First-principles data

crystal	space group	functional	result
CoNiRuSi6	Imm2	PBEsol	volume 13.4 Å³/atom
ordered Cd0.5Hg0.5O	P4/mmm	rSCAN	density of states within about 0.2 eV of the Fermi level 0.135 states/eV per atom
PbZrO2Se	P4/mmm	LDA	energy of formation -2.04 eV/atom
CsK3Cl4	Pm-3m	PBE	volume 36.2 Å³/atom